Calculated properties

At the PBEsol+DMFT level, InPdF6 (space group P-1, no. 2) (under uniaxial strain of +2.4% in the [100] direction, other dimensions fixed) shows a largest lasting moment of a d shell in the paramagnet of 0.892 μB and a largest instantaneous moment of a d shell of 1.152 μB. According to B3PW91, Pb4H6Cl10Si4 (space group P-1, no. 2) (uniaxial strain ∥ [100]: -3.6%) has a computed smallest direct gap of 3.352 eV. At the PBEsol level, Zn2Ag3CuSr4 (space group Cm, no. 8) (biaxially strained by +2% in the (001) plane) shows a density of states within about 0.2 eV of the Fermi level of 0.513 states/eV per atom, an energy relative to the unstrained cell of 4.321 meV/atom and a mean in-plane stress, positive in tension of 1.318 GPa. At the HSE06 level, Sc2GaN3 (space group Cmcm, no. 63) (biaxially strained by -3% in the (100) plane) shows a computed band gap of 2.24 eV.